DFT results

| Compound | Symmetry | Case | Theory | Remark | Result |
|---|---|---|---|---|---|
| diamond-cubic Ge | Fd-3m | Ta on Ge's site, charge +1, Ta relaxed off the site, like an interstitial beside a vacancy, no free-carrier scattering, 1e20 defects/cm³ | r2SCAN + T-matrix and Boltzmann transport | this method missed its lab check on dopants that give free carriers | lattice thermal conductivity κ<sub>L</sub> at 300 K in the mass-only approximation for defect scattering 41.6 W/m-K; phonon thermal conductivity at 300 K with defect-induced force-constant changes but no mass difference 30.3 W/m-K |
| vapor-phase Cr(C<sub>6</sub>H<sub>6</sub>) splitting into one chromium atom and C<sub>6</sub>H<sub>6</sub> | - | - | PBE0-D3(BJ)//ωB97X-D3(BJ) | not checked against measurements | 0 K bond dissociation energy 0.20 eV |
| CHC(C)CC adsorbed on the Al/Ru-terminated RuAl(110) surface | - | - | r2SCAN+rVV10//rev-vdW-DF2 | the same calculation in rev-vdW-DF2 missed its lab check; the slab's lower magnetic state isn't used | formation energy (reference species: CH<sub>4</sub>(g), H<sub>2</sub>(g)) 8.14 eV |
| antipolar orthorhombic (Pbca) Hf<sub>0.5</sub>Zr<sub>0.5</sub>O<sub>2</sub> co-doped with 6.25 cat.% Al and 3.12 cat.% W | - | fully relaxed, single Zr<sub>15</sub>Hf<sub>14</sub>Al<sub>2</sub>WO<sub>64</sub> SQS | r2SCAN+rVV10 | - | effective CN of W 6.4; average bond length of W 1.968 Å; effective CN of O 3.3; average bond length of O 2.116 Å |
| amorphous InGaZnO<sub>4</sub> (a-InGaZnO<sub>4</sub>) | - | O atom (bonded to 2 Ga and 1 Zn; 2.76 Å from the defect) at an O vacancy holding one H (charge -1; as H on metal; the missing O was bonded to 2 Ga and 1 Zn; nearest metals Ga at 1.5 Å, Ga at 1.5 Å, Zn at 2.0 Å, Zn at 3.8 Å and In at 3.8 Å) | HSE06 on r2SCAN geometries | such values missed their lab check; a learned potential made the glass; metals trap two of the electrons, and in HSE06 such forms are almost never as stable as charge +1 | ¹⁷O quadrupolar coupling constant C_Q 5.57 MHz |
| bare β-Ga2O3(010) | - | O atom (bonded to Mo) of intact adsorbed MoO2Cl2, coverage 0.73 per nm² | HSE06 ΔSCF on r2SCAN+rVV10 geometries | its lab check passed, but had no case like this; the surface is metastable, as it has a lower form; at best metastable, as a reacted form is lower; less sure, as electrons probably drifted into a level that the hole pulls down | O 1s BE (vs. E<sub>vac</sub> of the adsorbate-free surface, one-point calibration to experiment) 537.09 eV; O 1s binding energy shift relative to the substrate peak 0.80 eV |
| gas-phase silylation reaction InF<sub>3</sub> + SiH<sub>2</sub>Cl<sub>2</sub> → In(SiHCl<sub>2</sub>)F<sub>2</sub> + HF | - | - | transition-state theory with Eckart tunneling on ωB97M-V//ωB97X-D3(BJ) | not checked against measurements | log10 rate constant (cm3 molecule-1 s-1, 100 °C, high-P limit) -26.5; log10 rate constant (cm3 molecule-1 s-1, 200 °C, high-P limit) -23.8; log10 rate constant (cm3 molecule-1 s-1, 300 °C, high-P limit) -22.1; log10 rate constant (cm3 molecule-1 s-1, 400 °C, high-P limit) -20.8 |
| amorphous Al<sub>2</sub>O<sub>3</sub> (bare surface) | - | etch step ClF3(g) → ClF2 (on 1 Al and 1 O) + F (on 1 Al) (ClF3 breaking its Cl-F bond), cell area 1.11 nm² | r2SCAN+rVV10 | a lower product lies off this path; one patch of a glass that a learned potential made | calculated energy gap E<sub>g</sub> of the thin slab with its surface states after reaction, before product desorption 3.00 eV |